r2SCAN+rVV10 gives PbThF6 (C2) a density of 8.34 g/cm³, an energy above competing phases of -37 meV/atom and a cohesive energy of 5.65 eV/atom.